DFT results

compound, space group, system, functional, remark, result
the gas-phase reaction GeCl3(NHMe) → GeCl3 + NHMe, -, -, ωB97M(2)//PBE0-D3(BJ), not checked against measurements, bond-breaking enthalpy at 298 K 336.3 kJ/mol
Ru(0001)-(2×2) with 0.25 ML of O in hcp sites, -, "surface Ru atom (bonded to 2 H, O and 9 Ru; 1.1 Å below the adsorbate-free surface's top heavy atom) beside reacted AsH3 (split into As (on Ru) and 3 × H (on Ru)), coverage = 0.99/nm2", r2SCAN on r2SCAN+rVV10 geometries, other products may be lower, "ground-state partial charge on Ru from Bader analysis 0.33 e; Bader charge on core-ionised Ru, counting the hole's positive charge 0.01 e"
gaseous SiOFBr⁺, -, "doublet, cation of: bromofluorooxosilicon", ωB97X-D3(BJ), -, Hirshfeld spin population ρ_spin(F) 0.01; Hirshfeld spin population ρ_spin(Br) 0.04
bare Ru(0001) as against amorphous SiO2 with 4.1 × 10¹⁴ OH/cm², -, "initial uptake of tricarbonyl(2,3-dimethylbutadiene)ruthenium after the inhibitor (dimethylamino)trimethylsilane (100 Pa; a full layer wherever it stays), precursor partial pressure 10 Pa", transition-state theory on r2SCAN+rVV10 (no better than guessing on published processes), "this method missed its lab check on sticking probabilities; first steps on ideal surfaces, not a film's selectivity; one patch of a glass that a learned potential made; the slab has a lower form; this approach missed its lab check on selectivity; uptake on Ru(0001) is rough; uptake on SiO2 is rough", "lg of the substrate-to-substrate uptake rate ratio, Ru(0001) divided by SiO2, T = 150 °C 30.5; lg of the substrate-to-substrate uptake rate ratio, Ru(0001) divided by SiO2, T = 250 °C 24.8"
a-Si3N4 with 4.3 NH2/nm² and 4.3 NH/nm², -, "reaction CH3O3S* + H2O → MeSO3H + OH* at a full inhibitor layer of methanesulfonic acid (bound by MeSO3H + NH2* → CH3SO3* + NH3; 3.4 per nm²), cell footprint 1.16 nm², gas pressure set to 10 Pa", transition-state theory on rev-vdW-DF2//r2SCAN+rVV10, r2SCAN+rVV10 missed its lab check on layers' densities and losses; its edge-sharing tetrahedra may be unusually reactive; one patch of a glass that a learned potential made; the loss may only thin the layer; the slab has a lower form, "log10 of the site-normalized net reaction rate in s⁻¹ at 150 °C, with competing channels neglected -13.5; log10 of the site-normalized net reaction rate in s⁻¹ at 250 °C, with competing channels neglected -10.8; log10 of the site-normalized net reaction rate in s⁻¹ at 350 °C, with competing channels neglected -8.9; log10 of the site-normalized net reaction rate in s⁻¹ at 450 °C, with competing channels neglected -7.6"
amorphous SiO2 with 4.1 OH per nm², -, "band of the O-H stretch of hydrogen-bonded OH bonded to Hf and Si (one mode per cell) at the reacting site before the step O-H* + O-HfCl3* → (O)2HfCl2* + HCl (earlier: HfCl4 binds at O-H and loses Cl as HCl), 1.5 nm² cell", DFT (PBEsol), "one small patch, and a learned potential made the glass", bond length averaged over the stretching bonds 0.996 Å
CH2CHCH(ads) → CHCHCH(ads) + H(ads) on Si-terminated TaSi2(10-12), -, -, RPBE//rev-vdW-DF2, not checked against measurements, reaction energy with each species adsorbed separately -0.32 eV
gas-phase dissociation HfPh(OMe)3⁺ (rearranged) → HfPh(OMe)2 + OCH3⁺ (rearranged), -, -, ωB97M-V//ωB97X-D3(BJ), not checked against measurements, 0 K dissociation energy 4.66 eV
CoSi2, -, "densely packed step exposing a triangular microfacet (step B) on the (111) facet, Si atom with 7 neighbours inside a radius of 2.76 Å, unreconstructed fluorite lattice, single-height step modelled by a stepped (331) surface, terraces 7.6 Å across capped by a whole Si-Co-Si triple layer, third most favourable edge in PBEsol with chemical potentials halfway between their limits, 4-coordinate Co as its most undercoordinated atom, 1 Si atom missing per repeat compared with the bulk and terraces", DFT (PBEsol), -, z − z_bulk (z along the outward normal of the vicinal surface) -0.05 Å; average relative bond-length change Δd/d_bulk 0.6 %
a-InGaZnO4, -, "O atom (neighbours Ga at 2.02 Å (which has 5 O), In at 2.08 Å (5 O), In at 2.10 Å (5 O), Zn at 2.40 Å (5 O); 2.55 Å from the defect) at an O vacancy holding one H (charge -1; as H on metal; the missing O was bonded to 1 In, 1 Ga and 1 Zn; nearest metals In at 1.6 Å, Ga at 1.7 Å, Zn at 2.5 Å, Zn at 2.7 Å and Ga at 3.7 Å)", DFT (r2SCAN), "not checked against measurements; a learned potential made the glass; metals trap two of the electrons, and in HSE06 such forms are almost never as stable as charge +1; without the cell's charged background, about 0.2 eV higher per unit of positive charge; with the core hole its sign may differ", "O 1s binding energy shift in the initial-state approximation, relative to the O mean in the pristine film -0.24 eV; ΔEB(O 1s, initial state) with respect to the same site in the defect-free cell -1.04 eV"
"O_i defect in amorphous In-Ga oxide, cation ratio In:Ga = 1:1", -, "at a site where it rests at charge 0 as a peroxide ion, with O bonded to Ga at 1.92 Å, Ga at 2.08 Å, In at 2.56 Å, and O bonded to Ga at 2.07 Å, In at 2.12 Å, Fermi level at the conduction band minimum, against ½O2", HISS, "a learned potential made the glass; not checked against measurements, and a related check on crystals missed; a single hole may be bound too weakly; one site in one model", "defect formation energy, q = -1 0.23 eV"
a-In2O3, -, "In atom (bonded to 6 O at 2.09 to 2.44 Å), pristine, quenched model 4", LAK on r2SCAN geometries, "such values missed their lab check, which had only other elements; a learned potential made the glass", ¹¹⁵In quadrupolar coupling constant C_Q 232 MHz
the gas-phase oxidative addition Rh(C2H4)2(acac) + SiH4 → RhH(C2H4)2(SiH3)(acac), -, acac: acetylacetonate, PW6B95-D3(BJ)//ωB97X-D3(BJ), the same calculation in ωB97M-V missed its lab check on transition metals' reaction enthalpies, enthalpy change of the reaction at 298 K 4.2 kJ/mol
silicon (100)-(2×1) with a single hydrogen on each dimer atom, -, "etch step (*Si)2(*SiH)SiCl + Cl2(g) → (*Si)2SiCl2 + *SiHCl (Cl2 breaking the Si-Si dimer bond), periodic surface cell, 1.18 nm² in area", rev-vdW-DF2//r2SCAN+rVV10, r2SCAN+rVV10 missed its lab check on barriers; a lower path may exist, intrinsic barrier from the adsorbed state 0.31 eV; transition-state energy relative to the separated reactants 0.03 eV; backward reaction barrier 3.16 eV; overall energy barrier (largest energy rise from any state to any later state) 0.31 eV
"threefold-coordinated Si atom with one dangling bond and three Si neighbours, near the interface between Si2N2O and Si(001)", -, 1.0 angstroms inside the silicon from interface 2, hybrid DFT (HSE06), one site in one model, "net spin magnetic moment in charge state 0 1 μ_B; shortest bond distance from the Si atom, to a neighboring Si, charge state 0 2.355 Å; IAO charge of the Si atom, charge state 0 -0.03 e; maximum on-site spin moment from Hirshfeld partitioning, on Si, charge state 0 0.55 μ_B"
rutile SnO2, P42/mnm, Au on Sn's site, DD-RSH-CAM, a lower state may be missing; a further charge may be stable, maximum stable charge state 1 e; lowest thermodynamically stable charge state -1 e